DFT results

Ta₂Mo₃ [#166]
functional: r2SCAN+SOC
density of states within about 0.2 eV of the Fermi energy: 0.444 states/eV per atom